{"formula": "TcI2F2", "sg": "Immm", "xc": "r2SCAN+rVV10", "energy offset ΔE to the next same-spin valence band [eV]": 0.03}